DFT results

crystal & symmetry & system & functional & remark & result \\
\hline
clean Ru(0001) surface & - & reaction Hf(NMe2)4 → Hf(NMe2)3* + NMe2* (Hf(NMe2)4 = tetrakis(dimethylamido)hafnium) at a full inhibitor layer of trimethylamine (bound by NMe3 → C3H8N* + ½ H2; 3.2 per nm²), less one molecule per cell,, 1.57 nm² of surface per supercell & optB88-vdW//r2SCAN+rVV10 & not checked against measurements; from a constrained structure, not a true saddle; the inhibitors move aside, over an unknown barrier & apparent activation energy relative to the separated reactants -0.32 eV; E_TS − E_IS, with the adsorbed state as initial state (IS) 0.86 eV; change in transition-state energy on inhibition, inhibited minus uninhibited, most favourable site on each surface 2.24 eV \\
gas-phase dissociative electron attachment e⁻ + InMe3(CO) → InMe2(CO)⁻ + CH3 & - & - & PBE0-D3(BJ)//ωB97X-D3(BJ) & not checked against measurements & thermodynamic threshold (T = 0 K) 1.43 eV \\
gallium nitride (GaN) & P6_3mc, #186 & V_N at the (11-20) prismatic stacking fault (PSF), fault vector 1/2[1-101], defect charge q = +1 & HSE06 on r2SCAN geometries & not checked against measurements & E_seg at the site nearest the fault plane, negative for binding -0.473 eV \\
clean GaN (11-20) facet & - & reaction Ge (adatom) + Ga (top layer) → Ge (top layer) + Ga (adatom) (incorporation of an adatom), slab model with a 1.14 nm² lateral cell & ωB97M-V//r2SCAN+rVV10 & not checked against measurements & incorporation energy (negative if favorable) -0.55 eV \\
elementary step N2* → 2N* on the Ni(111) surface & - & - & harmonic transition-state theory on optB88-vdW//rev-vdW-DF2 & the same calculation in rev-vdW-DF2 missed its lab check on barriers & base-10 logarithm of the forward reaction rate constant in s⁻¹ at 200 °C -9.6; base-10 logarithm of the forward reaction rate constant in s⁻¹ at 300 °C -5.9; base-10 logarithm of the forward reaction rate constant in s⁻¹ at 400 °C -3.3; log10 of the reverse rate coefficient in s⁻¹ per surface site at 300 °C, for unit coverages of the reacting species -3.4; log10 γ at 300 °C, γ = reaction probability per gas-surface collision -16.7 \\
glassy InGaZnO4 & - & O atom (bonded to 2 In, 1 Ga and 1 Zn; 3.11 Å from the defect) at an O vacancy holding one H (charge +1; as H on metal; the missing O was bonded to 1 In and 3 Ga; nearest metals Ga at 2.0 Å, Ga at 2.3 Å, Ga at 2.4 Å, In at 2.5 Å and Ga at 3.7 Å) & LAK on r2SCAN geometries & such values missed their lab check; a learned potential made the glass & ¹⁷O QCC (C_Q) 2.65 MHz \\
a single Co adatom on bare NiSi(010), in the setting Pnma, whose b is the shortest axis & - & including any reaction with the surface & RPBE & the same calculation in r2SCAN+rVV10 missed its lab check; it reacts with the surface, and a lower structure may well be missing; the thin slab distorts; the surface is metastable, as it has a lower form & adatom binding energy E_b, free-atom reference (positive = bound) 4.62 eV \\
4H-silicon carbide & - & substitutional Fe impurity at the Si site (FeSi), 4H, hexagonal Si site, charge state +1, 1 unpaired electron, defect concentration 1×10²⁰ cm⁻³, free-carrier scattering neglected & r2SCAN + T-matrix and Boltzmann transport & this method missed its lab check on dopants that give free carriers; the defect's scattering is probably a little low; leaves out scattering by the defect's spin or reorientation & average defect scattering rate of 2 THz phonons from the force-constant difference alone 0.067 ns⁻¹; average defect scattering rate of 3 THz phonons from the force-constant difference alone 0.33 ns⁻¹; average defect scattering rate of 4 THz phonons from the force-constant difference alone 1.0 ns⁻¹; average defect scattering rate of 6 THz phonons from the force-constant difference alone 5.5 ns⁻¹; average defect scattering rate of 8 THz phonons from the force-constant difference alone 53 ns⁻¹; average defect scattering rate of 12 THz phonons from the force-constant difference alone 58 ns⁻¹ \\
monoclinic (P21/c) Hf0.5Zr0.5O2 with Er on 18.8% of the cation sites and compensating vacancies on 4.69% of the O sites & - & stress-free, one quasi-random Hf13Zr13Er6O61 cell & r2SCAN+rVV10 & not checked against measurements & short lattice constant of the pseudocubic cell 5.180 Å; pseudocubic lattice parameter b_pc, with a_pc ≤ b_pc ≤ c_pc 5.214 Å; longest cell edge in the pseudocubic setting 5.322 Å \\
TiSi2O6 with an amorphous structure & - & reaction Ti-O + H2O → Ti-OH + H-O of one molecule with one Ti-O bond, at one 2.18 Å bond selected for low transition-state and product energies, attacked Ti coordinated by 6 O, leaving O by 3 Ti, Ti–O–Ti angles of 92° and 98° to the breaking bond & transition-state theory on r2SCAN+rVV10 & not checked against measurements; a learned potential made the glass; other bonds change too; no tunnelling or back reaction & log10(A/s⁻¹) at 25 °C (ZPE term included in A) 14.8; log10(A/s⁻¹) at 400 °C (ZPE term included in A) 13.8; log10(A/s⁻¹) at 900 °C (ZPE term included in A) 13.5 \\
alpha-alumina & R-3c, #167 & substitutional F impurity at the O site adjacent to a substitutional C impurity at the Al site (FO–CAl), most stable geometry for each charge state & HSE06 & not checked against measurements & charge-state transition level (1+/2+) referenced to the VBM 4.37 eV; pressure coefficient of the (+2/+1) transition level relative to the valence band maximum -19 meV/GPa; pressure coefficient of E_C − ε(+2/+1) 71 meV/GPa \\
reaction H2O* + O* → 2 OH* on Si-terminated tetragonal MoSi2(112) & - & - & optB88-vdW//rev-vdW-DF2 & the same calculation in rev-vdW-DF2 missed its lab check; a lower minimum lies just before the saddle; the top lies below the separated reactants or products & activation energy E_a (reference: reactants adsorbed separately) -0.25 eV \\
amorphous In-Ga-Zn oxide (In:Ga:Zn = 4:2:3) & - & In atom (bonded to 5 O; 3.39 Å from the defect) at interstitial H (charge +1; as a hydroxyl; nearest metals Ga at 2.4 Å, Zn at 2.5 Å, In at 2.5 Å, Zn at 2.7 Å and In at 2.7 Å) & r2SCAN & such values missed their lab check, which had only other elements; a learned potential made the glass & ¹¹⁵In quadrupole coupling C_Q (eQV_zz/h) 205 MHz; η_Q 0.75 \\
F_O in amorphous In-Ga oxide (In:Ga = 1:1) & - & at an O site originally bonded to Ga at 1.82 Å, In at 2.03 Å, Ga at 2.11 Å, Fermi level at the conduction band minimum, against ½F2 and ½O2 & DD-PBE0 & a learned potential made the glass; not checked against measurements; one site in one model; the ion has left its site, so it's more like an interstitial near a neutral vacancy; includes a lasting rearrangement of the glass & energy of formation for charge state -1 -0.27 eV \\
titanium-doped ZrO2 in the polar Pca2_1 phase, Ti on 6.25% of cation sites & - & (111) film with ε_xx = ε_yy = +1% in the film plane, one quasirandom Zr30Ti2O64 supercell, monodomain, index 1 for the long axis, index 3 for the polarization direction relative to fluorite & r2SCAN+rVV10 & - & clamped-ion e33 0.65 C/m2; ionic contribution to the piezoelectric coefficient e33 -2.72 C/m2; elastic constant C33 without internal-strain relaxation 421 GPa \\
Rh(cyclo[CH2CH2CHCHCH2CHCHCH]) adsorbed on Rh(111) precovered with 4.0 N per nm² & - & slab area 1.01 × 10⁻¹⁴ cm² per cell & RPBE//rev-vdW-DF2 & the same calculation in rev-vdW-DF2 missed its lab check on clean surfaces & E_f [reference phases: Rh(s), CH4(g), H2(g)] 9.70 eV; coverage-induced change in adsorption energy from the clean surface (positive if weaker) 0.09 eV \\